DFT results

crystal & case & method & remark & NQCC C_Q for ¹⁷O [MHz] & η (EFG) \\
\hline
reduced-density amorphous InGaZnO$_{4}$ (ρ = 4.75 g cm⁻³) & O atom (neighbours Zn at 1.85 Å (which has 3 O), Ga at 1.89 Å (4 O), In at 2.12 Å (3 O); 2.71 Å from the defect) at an O vacancy holding one H (charge +1; as H on metal; the missing O was bonded to 2 In and 1 Zn; nearest metals In at 2.1 Å, Zn at 2.5 Å, In at 2.6 Å, Zn at 2.9 Å and Zn at 3.7 Å) & HSE06 on r²SCAN geometries & such values missed their lab check; a learned potential made the glass & 4.85 & 0.84 \\